Computed values

NbTi (space group P21/m, No. 11) was studied in DFT (r2SCAN), where its plasma energy equals 3.01 eV, its vF,rms equals 2.27 ×10⁵ m/s, its interconnect figure of merit ρλ equals 13.7 ×10⁻¹⁶ Ω m², its ħω_p,min equals 2.54 eV, its largest principal value of ωp equals 3.37 eV and its ρλ along the most favorable axis equals 11.6 ×10⁻¹⁶ Ω m².
Within DFT (r2SCAN), CrAlMgS4 (space group Imma, No. 74) is found to have a magnesium electric field gradient (Vzz) of 0.57 ×10²¹ V/m², an asymmetry parameter of the electric field gradient at Mg of 0.69, a Mg quadrupolar coupling constant CQ (absolute value) of 2.73 MHz, a Mg NQR frequency ν_NQR (highest line) of 0.761 MHz, an aluminum electric field gradient (Vzz) of -0.77 ×10²¹ V/m² and an asymmetry parameter of the electric field gradient at Al of 0.96.
Within DFT (r2SCAN), Pb2Li6O7 (space group P-1, No. 2) is found to have a hole mass 20° off [10−1] of 2.4 m_0, a hole mass 14° off [111] of 5.4 m_0 and a hole effective mass at 15° from the normal to the ac plane of 17 m_0.
GaInPd (space group Pnma, No. 62) was studied in DFT (r2SCAN), where its unscreened Drude plasma frequency ħω_p equals 5.60 eV, its lowest principal unscreened plasma frequency equals 4.55 eV, its energy of the lowest-lying plasmon equals 13.22 eV, its −ε′/ε″ (633 nm) equals 0.64, its total solar absorptance of an opaque surface equals 28 % and its visible transmittance T_vis at a film thickness of 10 nm equals 24 %.
Within r2SCAN+rVV10, C22H14Cl2F4N6O2Zn (space group C2) is found to have a nearest-neighbour Zn–Cl distance of 2.19 Å.
Within r2SCAN+rVV10, Cd2Cs3Br2Cl5 (space group I4/mmm, No. 139) is found to have a hull distance of 0.0 meV per atom, a cohesion energy of 3.07 eV/atom and a density ρ of 4.16 g/cm^3.
Within DFT (r2SCAN), BiTlRb2O4 (space group I-4, No. 82) is found to have a thallium electric field gradient (Vzz) of 20.6 ×10²¹ V/m², an asymmetry parameter of the electric field gradient at Tl of 0.00, a bismuth electric field gradient (Vzz) of 7.09 ×10²¹ V/m², an asymmetry parameter of the electric field gradient at Bi of 0.00, a Bi quadrupolar coupling constant CQ (absolute value) of 72.3 MHz and a Bi NQR frequency ν_NQR (highest line) of 12.1 MHz.
Within DFT (r2SCAN), SnAu8 (space group Immm, No. 71) (remark: metallic, and in good metals electrons carry most of the heat) is found to have a K/G of 12.2, a longitudinal sound velocity vL of 2.97 km/s, a vt of 0.81 km/s, a Debye-averaged speed of sound of 0.92 km/s, a T_Debye of 104 K and a theoretical minimum κL of 0.37 W/(m·K).
Pt3Rh3Mn2 (space group Pmmm, No. 47) was studied in DFT (r2SCAN), where its manganese electric field gradient (Vzz) equals -0.70 ×10²¹ V/m², its asymmetry parameter of the electric field gradient at Mn equals 0.01, its Mn quadrupolar coupling constant CQ (absolute value) equals 5.55 MHz and its Mn NQR frequency ν_NQR (highest line) equals 1.66 MHz.
Sr2AgZn2 (space group C2/m) was studied in DFT (r2SCAN), where its ε″ (interband, 3 eV) equals 3.2 and its ε″ (interband, 5 eV) equals 2.7.
Cu2NaO2 (space group Pnma, No. 62) was studied in DFT (r2SCAN), where its nearest-neighbour Cu–O distance equals 1.83 Å and its nearest-neighbour Na–O distance equals 2.30 Å.
Within DFT (r2SCAN), Sn2IrNi (space group Pmma, No. 51) is found to have a Ni 3d electron count per atom (filled states) of 8.9, a nickel 3d band centre (filled states only, Fermi level at zero) of -1.90 eV, an Ir 5d electron count per atom (filled states) of 8.2, an iridium 5d band centre (filled states only, Fermi level at zero) of -2.65 eV, a Sn 5s electron count per atom (filled states) of 1.5 and a tin 5s band centre (filled states only, Fermi level at zero) of -7.60 eV.